Simulation summary

At the LDA level, MnBPb (space group P21/m, monoclinic) (↑↑ spin arrangement) shows a mean atomic volume of 14.7 Å³ per atom. At the CHGNet 0.3.0 (machine-learned potential) level, Ca2CoCuO4 (space group Cmmm, orthorhombic) shows a mean atomic volume of 12.5 Å³ per atom. According to SevenNet-l3i5 (machine-learned potential), Mo4Cr3WMn4In4 (space group P-43m, cubic) has an E_f of 0.27 eV/atom. At the PBEsol+DMFT level, chromium titanium aluminum carbide (space group P63/mmc, hexagonal) shows a long-time d-shell moment in the paramagnet (maximum over sites) of 0.554 μB, a maximum short-time (τ = 0) d-shell moment of 1.982 μB and a mass enhancement m*/m of 1.533. At the r2SCAN level, Hf2OF5 (space group Immm, orthorhombic) shows a mean atomic volume of 16.9 Å³ per atom. At the evGW0@r2SCAN level, CaGe2O5 (space group P-1) shows a calculated minimum vertical band gap of 5.468 eV. According to r2SCAN+SOC, Cu2In3Bi2 (space group C2/m, monoclinic) has a DOS within ~0.2 eV of E_F of 0.351 states/eV per atom. At the LDA level, magnesium cyanamide (space group C2/m, monoclinic) (remark: doubtful: it includes the strain energy of another functional's geometry) shows an E_f of -0.93 eV/atom. When MgCN2 (R-3m) is measured, the formation enthalpy is -252.3 kJ/mol, or -0.6537 eV/atom.